crystal  symmetry  functional  V/N [Å³ per atom]
NaLiUS3  P2_1/m  r2SCAN  22.1